With r²SCAN with semicore states, we obtain for an O atom (bonded to 1 In and 2 Ga at 1.85 to 2.21 Å) in amorphous oxide with a metal composition of In:Ga:Zn = 4:2:3 (defect-free, quenched sample 2) (remark: such values missed their lab check; a learned potential made the glass) an oxygen-17 quadrupolar coupling C_Q of 4.74 MHz.
Calculations on the removal of one surface atom as NH3(g) on AlN(10-10) (initially clean) + 4.3 HCl(ads) per nm² (0.93 nm² cell) with HSE06//r²SCAN+rVV10 (remark: not checked against measurements; an upper bound) yield a removal energy at the easiest site found, with any ligands taken from the surface of 6.08 eV.
With transition-state theory on rev-vdW-DF2//r²SCAN+rVV10, we obtain for the reaction O-Sn(NMe2)3* + NH3 → O-Sn(NH2)(NMe2)2* + HNMe2 (co-reactant's ligand exchange; following O-H* + Sn(NMe2)4 → O-Sn(NMe2)3* + HNMe2; the grafted Sn is bonded to one O of the surface) on hydroxylated α-cristobalite SiO2(101) with 4.9 single silanols per nm² (1.63 nm² cell) (remark: r2SCAN+rVV10 missed its lab check on barriers; the products lie above the transition state) a base-10 logarithm of the rate constant (s⁻¹) at 300 °C, with the adsorbed state as the initial state of 8.3 and a base-10 logarithm of the rate constant (s⁻¹) at 400 °C, with the adsorbed state as the initial state of 8.8.
With r2SCAN meta-GGA, we obtain for an O atom (bonded to 1 In, 2 Ga and 1 Zn at 1.91 to 2.62 Å) in amorphous In-Ga-Zn oxide (In:Ga:Zn = 2:1:1) (defect-free, quenched sample 6) (remark: such values missed their lab check; a learned potential made the glass) an oxygen-17 quadrupolar coupling C_Q of 2.84 MHz and a quadrupolar asymmetry parameter η_Q of 0.38.
With DFT (PBEsol), we obtain for Ag/Ag(100), single adatom at a close-packed step an adatom energy at the step bottom relative to the terrace of -0.303 eV.
Calculations on an overlayer of C atoms on the mixed Si/Ti termination of C54-type TiSi2(131) (axes chosen so that a < b < c) (1.11 nm² cell) with rev-vdW-DF2 (remark: not checked against measurements; the surface itself rearranges; at best metastable in rev-vdW-DF2; may be far too high, as forms that rebuild the surface were set aside) yield an adlayer formation energy per adsorbate at 10.9/nm², with gaseous CH4 and H2 as reference states of 1.96 eV.
With r2SCAN meta-GGA, we obtain for a near-interface dangling-bond defect on a Si atom bonded to three C atoms, in SiO2 on the polar (0001)/(000-1) surfaces of 4H-SiC (0.8 Å into the 4H-SiC from interface 1, the Si face, (0001), of 4H-SiC against SiO2, total charge 0, reaction: Si• + HCl → Si-Cl + H) (remark: one path at one site in one model; the released atom ends up bonded, not free; the reactants have a lower arrangement; not checked against measurements) an E_a,fwd of 1.36 eV and a ΔE_rxn of -1.07 eV.
With transition-state theory on r²SCAN+rVV10, we obtain for the reaction Si-O + H2O → Si-OH + H-O of one molecule with one Si-O bond in borophosphosilicate glass with three B and two P to 14 Si (modelled as Si28B6P4O75) (at one 1.62 Å bond picked as typical, with the attacked Si bonded to 4 O, and the leaving O to 2 Si at an angle of 143° to the bond) (remark: not checked against measurements; the glass is a bond-switching model; rough, as the saddle's unstable mode wasn't resolved; no tunnelling or back reaction) a base-10 logarithm of the ZPE-inclusive rate prefactor in s⁻¹ at 25 °C of 12.5, a base-10 logarithm of the unimolecular rate constant in s⁻¹ for reaction of the pre-reactive complex at 400 °C of -0.2, a log10 of the rate in s⁻¹, normalized per bond, at the equilibrium gas loading for 1 bar and 400 °C of -5.4, a base-10 logarithm of the ZPE-inclusive rate prefactor in s⁻¹ at 400 °C of 12.0, a base-10 logarithm of the unimolecular rate constant in s⁻¹ for reaction of the pre-reactive complex at 900 °C of 4.8 and a log10 of the rate in s⁻¹, normalized per bond, at the equilibrium gas loading for 1 bar and 900 °C of -1.0.